At the PET-OMat-S (machine-learned potential) level, Cu₂ZnTiS₂Se₂ (space group C2, monoclinic) shows a ΔE vs. Fmm2 order of 0.826 meV/atom.

At the SevenNet-l3i5 (machine-learned potential) level, Hf4Ni4BiSb3 (space group Pmm2) (remark: doubtful: it includes the strain energy of another functional's geometry) shows a ΔE vs. Fmm2 order of -0.539 meV/atom.

At the DFT (LDA) level, Na₄C₄P₃N (space group Fmm2, orthorhombic) (C2 ordering) (remark: doubtful: it includes the strain energy of another functional's geometry) shows a ΔE vs. Fmm2 order of 3.331 meV/atom.

At the DFT-r2SCAN level, Cu2CdGeS2Te2 (space group P1) shows a ΔE vs. Fmm2 order of 16.84 meV/atom.

According to DFT-PBEsol, Ag₂ZnSiS₂Te₂ (space group C2, monoclinic) has a ΔE vs. Fmm2 order of -5.045 meV/atom.

At the DFT-HSE06 level, Pb₂SeS₃ (space group Pma2, orthorhombic) shows a ΔE vs. Fmm2 order of -0.551 meV/atom.

At the DFT-PBEsol level, Cu₂HgSnS₂Se₂ (space group Ama2, orthorhombic) shows a ΔE vs. Fmm2 order of 14.78 meV/atom.

According to DFT-r2SCAN, Li₂HgSnS₂Te₂ (space group C2, monoclinic) has a ΔE vs. Fmm2 order of -9.824 meV/atom.

According to LAK, BaSrMg₂Ag₂ (space group Cmcm, orthorhombic) (remark: doubtful: it includes the strain energy of another functional's geometry) has a ΔE vs. Fmm2 order of 0.392 meV/atom.

At the OFR2 level, Zr2Ti2Si3GeTe4 (space group C2) (remark: doubtful: it includes the strain energy of another functional's geometry) shows a ΔE vs. Fmm2 order of -2.474 meV/atom.

At the SG4 level, Cu₂HgGeSe₂Te₂ (space group P1, triclinic) (remark: doubtful: it includes the strain energy of another functional's geometry) shows a ΔE vs. Fmm2 order of -2.968 meV/atom.

At the BEEF-vdW level, Mg₂Pt₄AlGa₃ (space group C2/c, monoclinic) (remark: doubtful: it includes the strain energy of another functional's geometry) shows a ΔE vs. Fmm2 order of -0.555 meV/atom.